Calculated properties

Formula & Space group & System & Method & Remark & Result \\
\hline
Mg-Sc-In compound MgSc$_{3}$In$_{2}$ & P$\bar{3}$m1 & (10$\bar{1}$0) facet, 4.3 Å film & DFT-PBEsol & - & WF 3.65 eV \\
In2Al3As5 & Cm & - & DFT-r2SCAN & - & enthalpy of formation -0.53 eV/atom \\
In$_{4}$Ga$_{4}$Se$_{7}$Te & P1 & neutral point defect V$_{Se}$ (site 7 of 7), 32-atom cell, from the pure elements & DFT (LDA) & doubtful: it includes the strain energy of another functional's geometry & E$_{form}$ 2.54 eV \\
Cd$_{3}$Zn$_{3}$Se$_{2}$Te$_{4}$ & P3m1 & point defect Mn$_{Zn}$ (site 2 of 3), 1 in 9 & PET-OMat-S+D3(BJ) (machine-learned potential) & - & substitution energy E$_{sub}$ 0.55 eV \\
Mo-Ru-Co compound Mo$_{2}$Ru$_{3}$Co$_{3}$ & Amm2 & - & DFT-PBEsol & - & N(E) within ~0.4 eV of E$_{F}$ 0.909 states/eV per atom \\
Pb2SeO4F2 & C2/c & - & DFT-PBEsol & - & lowest zone-center optical phonon frequency (negative if imaginary) 37.90 cm-1 \\
NbMo$_{3}$S$_{2}$Se$_{6}$ & P$\bar{6}$m2 & point defect As$_{Se}$ (site 3 of 3), 1 in 18 & rev-vdW-DF2 & - & N(E) within ~0.4 eV of E$_{F}$ 0.341 states/eV per atom \\
Mo-Ir-Al compound MoIr$_{2}$Al & P4/mmm & - & DFT-r2SCAN & - & N(E) within ~0.2 eV of E$_{F}$ 0.268 states/eV per atom; Fermi-surface average of v$_{F}$ 7.547 10⁵ m/s \\